DFT results

Compound; Case; Theory; Remark; Result
amorphous SiO2 surface with 4.1 OH groups per nm²; "band of the symmetric C-H stretch of CH2 bonded to two C (mixed with the symmetric C-H stretch of CH2 bonded to C and Si; one mode per cell) at the reacting site after the step O-H* + Si(nPr)Cl3 → O-Si(nPr)Cl2* + HCl, 1.5 nm² cell"; PBEsol; "one small patch, and a learned potential made the glass; the product may have lower forms"; mean internuclear distance r of the bonds taking part in the stretch 1.106 Å
H/Si(110); band of the Ge-H stretch of GeH bonded to Ge and two Si (2 modes per cell) at the reacting site before the step H* + H* → H2(g) (at two bonded surface atoms (Ge-H and Ge-H)), 1.3 nm² cell; r2SCAN+rVV10; -; "mean internuclear distance r of the bonds taking part in the stretch 1.540 Å; bond-parallel Cartesian force constant k_∥ between the two bonded atoms 14.9 eV/Å²"
β-Si3N4(0001) with 6.0 NH2 and 6.0 NH per nm²; "band of the antisymmetric N-H stretch of hydrogen-bonded NH2 bonded to Si (the higher in wavenumber of 2 such; one mode per cell) at the reacting site after the step N-MoF5* + NH3 → N-MoF4(NH2)* + HF (earlier: MoF6 binds at N-H and loses F as HF; one surface proton had also moved), 1.5 nm² cell"; r2SCAN+rVV10; the product may have lower forms; "mean internuclear distance r of the bonds taking part in the stretch 1.006 Å; bond-parallel Cartesian force constant k_∥ between the two bonded atoms 43.4 eV/Å²; d(H···N) 2.33 Å"
Si0.5Ge0.5(100)-(2×1), with one Cl on each dimer atom; band of the Ge-Cl stretch of Cl bonded to Ge (4 modes per cell), 1.2 nm² cell; r2SCAN+rVV10; one random arrangement of the alloy; "mean internuclear distance r of the bonds taking part in the stretch 2.165 Å; bond-parallel Cartesian force constant k_∥ between the two bonded atoms 12.8 eV/Å²"
AlN(10-10) surface with each top-layer Al capped by one NH2 and each top-layer N by one H; "band of the antisymmetric Mo-O stretch of O bonded to Mo (mixed with the twist of NH2 bonded to Al and Mo; one mode per cell) at the reacting site after the step N-H* + MoO2Cl2 → N-MoO2Cl* + HCl, 0.9 nm² cell"; r2SCAN+rVV10; the product may have lower forms; "mean internuclear distance r of the bonds taking part in the stretch 1.726 Å; bond-parallel Cartesian force constant k_∥ between the two bonded atoms 40.5 eV/Å²; fraction of the band's vibrational character from the assigned motion 41 %"
Ge(100)-(2×1) with the dangling bond of each dimer atom saturated by H; band of the Ge-H stretch of GeH bonded to three Ge (3 modes per cell) at the reacting site before the step Ge-H* + MoO2Cl2 → Ge-MoO2Cl* + HCl, 1.3 nm² cell; PBEsol; -; mean internuclear distance r of the bonds taking part in the stretch 1.549 Å